Computed values

When TaNbCAs (space group P63mc) is calculated with r2SCAN+SOC, the density of states within about 0.4 eV of the Fermi level is 0.321 states/eV per atom. We ran r2SCAN+SOC on a neutral Al vacancy defect in Al$_3$CuAuNiZr$_3$ (space group P3, trigonal) (27-site supercell) and found that its density of states within about 0.4 eV of the Fermi level is 0.563 states/eV per atom. When a Zr atom occupying a Ta lattice site (next to 4 Mo and 10 Ta) in Mo$_2$Ta$_5$ (space group R$\bar{3}$m, rhombohedral) (2.5% Zr-doped) is calculated with r2SCAN+SOC, the density of states within about 0.4 eV of the Fermi level is 0.906 states/eV per atom. When Pd substituting for Ta in θ-TaN (space group P-6m2) (25% Pd) is calculated with BEEF-vdW, the density of states within about 0.4 eV of the Fermi level is 0.328 states/eV per atom. We ran DFT (r2SCAN) on a N atom occupying an O lattice site (next to 1 Nb and 2 V) in NbVO$_4$ (space group I$\bar{4}$m2, tetragonal) (1 in every 20 substituted) (remark: doubtful: the average over energy may be far from the value at the Fermi level itself, and can even change the other way) and found that its density of states within about 0.4 eV of the Fermi level is 0.248 states/eV per atom. We ran hybrid DFT (HSE06) on a Tl atom occupying an In lattice site (11-fold site) in In$_3$Pt$_2$ (space group P$\bar{3}$m1, trigonal) (1 in every 18 substituted) and found that its density of states within about 0.4 eV of the Fermi level is 0.213 states/eV per atom. When Ge substituting for Al in Sc3AlO (space group Pm-3m) (1 in 8) is calculated with hybrid DFT (HSE06), the density of states within about 0.4 eV of the Fermi level is 0.571 states/eV per atom. When Hf2PdAg3 (space group P4mm) is calculated with hybrid DFT (HSE06), the density of states within about 0.4 eV of the Fermi level is 0.304 states/eV per atom. When C substituting for B in Ti2TaB6 (space group P6/mmm) (1 in 18) is calculated with r2SCAN+SOC, the density of states within about 0.4 eV of the Fermi level is 0.238 states/eV per atom. We ran r2SCAN+SOC on a neutral Ta-on-Zr antisite defect (site 2 of 4) in AlTa$_2$Zr$_2$C$_3$ (space group P3m1, trigonal) (48-site supercell) and found that its density of states within about 0.4 eV of the Fermi level is 0.297 states/eV per atom. We ran DFT (r2SCAN) on O substituting for N in ZrNbCN (space group P3m1) (25% O) and found that its density of states within about 0.4 eV of the Fermi level is 0.302 states/eV per atom. We ran DFT-PBEsol on In substituting for Si (13-fold site) in Zr5Si4 (space group P63/mcm) (1 in 16) and found that its density of states within about 0.4 eV of the Fermi level is 0.570 states/eV per atom.